Compound, System, Functional, Remark, "Relaxation energy (charge +3, from the geometry of charge +2) [eV]", "Huang Rhys factor (charge +3, from the geometry of charge +2)", "Effective phonon energy (charge +3, along the +3/+2 configuration coordinate) [meV]", "Relaxation energy (charge +2, from the geometry of charge +3) [eV]", "Huang Rhys factor (charge +2, from the geometry of charge +3)", "Effective phonon energy (charge +2, along the +3/+2 configuration coordinate) [meV]"
β-Ga2O3, "vacancy–sulfur defect pair (V_O–S_O), on the O site with 3 Ga neighbours at a mean 1.91 Å and the O site with 4 Ga neighbours at a mean 2.01 Å, net spin 1 μB at charge +3 and 0 μB at charge +2", DD-r2SCAN, one charge is never the lowest (negative U); the same atoms are lower as another defect; the pair isn't bound at some charges; such values missed their lab check, 1.09, 29, 31, 1.50, 35, 38